Simulation summary

Calculations on lithium zirconium sulfide (Li2ZrS3) (#2) with r2SCAN yield an ion-clamped dielectric constant of 7.14, a lowest optical phonon frequency ω_opt(Γ) of 51 cm^-1, a wavenumber of the highest vibrational mode at the Brillouin zone center with TO–LO splitting of 431 cm^-1 and a mean wavenumber of the polar vibrational modes of 65 cm^-1.

Calculations on PI3 (#148) with r2SCAN yield an ion-clamped dielectric constant of 5.43.

Calculations on B-Ta2O5 (#15) with r2SCAN yield an ion-clamped dielectric constant of 5.14, a lowest optical phonon frequency ω_opt(Γ) of 85 cm^-1 and a wavenumber of the highest vibrational mode at the Brillouin zone center with TO–LO splitting of 986 cm^-1. When Ta2O5 (phase not stated) is measured, the electronic permittivity is 4.84 (refractive index squared).

Calculations on cesium zinc iodide (CsZnI3) (#2) with r2SCAN yield an ion-clamped dielectric constant of 3.18, a lowest optical phonon frequency ω_opt(Γ) of 15 cm^-1 and a wavenumber of the highest vibrational mode at the Brillouin zone center with TO–LO splitting of 215 cm^-1.

With r2SCAN, we obtain for Sr3B2N4 (#221) an ion-clamped dielectric constant of 3.88, a lowest optical phonon frequency ω_opt(Γ) of 17 cm^-1 and a wavenumber of the highest vibrational mode at the Brillouin zone center with TO–LO splitting of 1763 cm^-1.

With r2SCAN, we obtain for CaZn2N2 (P-3m1) an ion-clamped dielectric constant of 6.98, a lowest optical phonon frequency ω_opt(Γ) of 154 cm^-1, a wavenumber of the highest vibrational mode at the Brillouin zone center with TO–LO splitting of 571 cm^-1 and a mean wavenumber of the polar vibrational modes of 268 cm^-1.

With r2SCAN, we obtain for ReO3-type WO3 an ion-clamped dielectric constant of 7.84, a lowest optical phonon frequency ω_opt(Γ) of -306 cm^-1 and a wavenumber of the highest vibrational mode at the Brillouin zone center with TO–LO splitting of 927 cm^-1. In experiments on WO3 (P21/c), the electronic permittivity is 5 (300 K).

Calculations on MgZn(SeCN)4 (#2) with r2SCAN yield an ion-clamped dielectric constant of 3.54, a lowest optical phonon frequency ω_opt(Γ) of -42 cm^-1 and a wavenumber of the highest vibrational mode at the Brillouin zone center with TO–LO splitting of 2202 cm^-1.

Calculations on BaGeF6 (#166) with r2SCAN yield an ion-clamped dielectric constant of 2.25, a lowest optical phonon frequency ω_opt(Γ) of -24 cm^-1 and a wavenumber of the highest vibrational mode at the Brillouin zone center with TO–LO splitting of 648 cm^-1.

With r2SCAN, we obtain for lithium copper arsenide (Li2CuAs) (#216) an ion-clamped dielectric constant of 13.19, a lowest optical phonon frequency ω_opt(Γ) of 136 cm^-1 and a wavenumber of the highest vibrational mode at the Brillouin zone center with TO–LO splitting of 401 cm^-1.

Calculations on PbBrCl3 (#2) with r2SCAN yield an ion-clamped dielectric constant of 4.59.

Calculations on PbLaO2Br (#63) with HSE06 yield an ion-clamped dielectric constant of 4.49, a lowest optical phonon frequency ω_opt(Γ) of 58 cm^-1 and a wavenumber of the highest vibrational mode at the Brillouin zone center with TO–LO splitting of 552 cm^-1.

With r2SCAN, we obtain for NaSbS2 (#166) an ion-clamped dielectric constant of 8.73, a lowest optical phonon frequency ω_opt(Γ) of 19 cm^-1, a wavenumber of the highest vibrational mode at the Brillouin zone center with TO–LO splitting of 287 cm^-1 and a mean wavenumber of the polar vibrational modes of 19 cm^-1.

With r2SCAN, we obtain for β-VO(PO4) (Pnma) an ion-clamped dielectric constant of 4.15, a lowest optical phonon frequency ω_opt(Γ) of 32 cm^-1 and a wavenumber of the highest vibrational mode at the Brillouin zone center with TO–LO splitting of 1184 cm^-1.

Calculations on strontium silver oxide (Sr5Ag2O8) (#139) with r2SCAN yield an ion-clamped dielectric constant of 4.54, a lowest optical phonon frequency ω_opt(Γ) of 79 cm^-1 and a wavenumber of the highest vibrational mode at the Brillouin zone center with TO–LO splitting of 601 cm^-1.

Calculations on NaN3 (C2/m) with PBEsol yield an ion-clamped dielectric constant of 2.37, a lowest optical phonon frequency ω_opt(Γ) of 119 cm^-1, a wavenumber of the highest vibrational mode at the Brillouin zone center with TO–LO splitting of 2249 cm^-1 and a Pekar factor 1/ε∞ − 1/ε_0 of 0.224. Measurements on NaN3 (R-3m) find an electronic permittivity of 2.2.

Calculations on praseodymium scandium oxide (PrScO3) (#62) with r2SCAN yield an ion-clamped dielectric constant of 4.56, a lowest optical phonon frequency ω_opt(Γ) of 93 cm^-1, a wavenumber of the highest vibrational mode at the Brillouin zone center with TO–LO splitting of 670 cm^-1 and a mean wavenumber of the polar vibrational modes of 208 cm^-1.

With r2SCAN, we obtain for KBi(IO3)4 (#9) an ion-clamped dielectric constant of 4.20.

Calculations on TiOF2 (#123) with r2SCAN yield an ion-clamped dielectric constant of 4.13, a wavenumber of the softest optical phonon of -364 cm^-1, a wavenumber of the highest vibrational mode at the Brillouin zone center with TO–LO splitting of 985 cm^-1, a refractive index for light polarised along the slowest principal axis of 2.61 and a largest principal value of Z*(Ti) of 11.30 e.

With r2SCAN, we obtain for rubidium tungsten rhenium oxide (Rb4WRe2O12) (#147) an ion-clamped dielectric constant of 2.54, a lowest optical phonon frequency ω_opt(Γ) of 12 cm^-1 and a wavenumber of the highest vibrational mode at the Brillouin zone center with TO–LO splitting of 1010 cm^-1.

Calculations on potassium gold selenide (K3AuSe2) (#167) with r2SCAN yield an ion-clamped dielectric constant of 3.59.

Calculations on RbB2F7 (#15) with r2SCAN yield an ion-clamped dielectric constant of 1.72.

With r2SCAN, we obtain for calcium magnesium fluoride (CaMgF4) (#36) an ion-clamped dielectric constant of 2.07, a lowest optical phonon frequency ω_opt(Γ) of 76 cm^-1, a wavenumber of the highest vibrational mode at the Brillouin zone center with TO–LO splitting of 658 cm^-1 and a mean wavenumber of the polar vibrational modes of 103 cm^-1.

With r2SCAN, we obtain for BiSeI (#11) an ion-clamped dielectric constant of 8.68.

Calculations on wurtzite MgTe (P63mc) with r2SCAN yield an ion-clamped dielectric constant of 4.95.

Calculations on NbO2(ClO2) (#4) with r2SCAN yield an ion-clamped dielectric constant of 4.14.

With r2SCAN, we obtain for TlLu(SO4)2 (#12) an ion-clamped dielectric constant of 2.70.

Calculations on NaIF4 (#140) with r2SCAN yield an ion-clamped dielectric constant of 2.48, a lowest optical phonon frequency ω_opt(Γ) of 25 cm^-1, a wavenumber of the highest vibrational mode at the Brillouin zone center with TO–LO splitting of 535 cm^-1, an ω_min of the polar optical modes of 25 cm^-1 and a birefringence in the static limit of 0.050.

With r2SCAN, we obtain for FeAsS (#4) an ion-clamped dielectric constant of 19.75, a wavenumber of the softest optical phonon of 149 cm^-1, a wavenumber of the highest vibrational mode at the Brillouin zone center with TO–LO splitting of 462 cm^-1, a refractive index for light polarised along the slowest principal axis of 4.48 and an average Fe BEC of -4.89 e.

With r2SCAN, we obtain for Na2CuSbCl6 (#146) an ion-clamped dielectric constant of 3.52.

With r2SCAN, we obtain for sodium tin phosphide (NaSnP) (#160) an ion-clamped dielectric constant of 8.97, a lowest optical phonon frequency ω_opt(Γ) of 99 cm^-1, a wavenumber of the highest vibrational mode at the Brillouin zone center with TO–LO splitting of 323 cm^-1 and a frequency of Na vibrating in phase with its periodic images of 118 cm^-1.

With r2SCAN, we obtain for ZnNi(CN)4 (P42/mcm) an ion-clamped dielectric constant of 2.68, a lowest optical phonon frequency ω_opt(Γ) of 53 cm^-1 and a wavenumber of the highest vibrational mode at the Brillouin zone center with TO–LO splitting of 2273 cm^-1.